Calculated properties

Formula & Space group & Method & Result & measured \\
\hline
SrU$_2$O$_7$ & R$\bar{3}$m & HSE06 hybrid DFT & theoretical minimum direct energy gap 3.50 eV & - \\
ZrICl$_4$ & C2/c & HSE06 hybrid DFT & theoretical minimum direct energy gap 0.23 eV & - \\
chalcopyrite AgGaS2 & I-42d & HSE06 hybrid DFT & theoretical minimum direct energy gap 2.29 eV & band gap = 2.7 eV (300 K, thermal gap) \\
VO$_2$F & Cc & HSE06 hybrid DFT & theoretical minimum direct energy gap 2.99 eV & - \\
antiperovskite Mg3AsN & Pm-3m & HSE06 hybrid DFT & theoretical minimum direct energy gap 2.31 eV & - \\
Cu$_2$SiTe$_3$ & Cc & HSE06 hybrid DFT & theoretical minimum direct energy gap 0.95 eV & - \\
Mg$_3$OsH$_8$ & C2 & r2SCAN meta-GGA & theoretical minimum direct energy gap 4.51 eV & - \\
BePdS2 & P42/mmc & HSE06 hybrid DFT & theoretical minimum direct energy gap 2.25 eV; density 4.52 g/cm³; decomposition energy ΔE$_d$ (compound minus competing phases) 10 meV/atom & - \\
KSnAs & P6$_3$mc & HSE06 hybrid DFT & theoretical minimum direct energy gap 1.17 eV & - \\
YOBr & P4/nmm & HSE06 hybrid DFT & theoretical minimum direct energy gap 5.78 eV & - \\
MnCdLi2F6 & No. 146 & r²SCAN+U & theoretical minimum direct energy gap 2.97 eV & - \\
Li$_3$BiZn$_2$O$_6$ & C2/m & HSE06 hybrid DFT & theoretical minimum direct energy gap 3.21 eV & - \\